Calculated properties

Calculations on Si: the Si(001) surface with 4 O added, structure 545af9 with PBEsol yield an energy change from the start of -1.51 eV.